{"compound": "substitutional germanium (Ge_Hf) near the interface in an amorphous HfO2-on-SiO2 stack, both layers amorphous", "system": "z = 0.1 Å into a-HfO2 (z = 0 at interface 2), bonding neighbors: 7 O", "method": "HSE06 hybrid DFT", "remark": "one site in one model; shallow levels aren't counted; includes a wider rearrangement of the stack", "stable charge with the Fermi level at the VBM of amorphous HfO2 [e]": 2, "stable charge with the Fermi level at the CBM of amorphous HfO2 [e]": -2}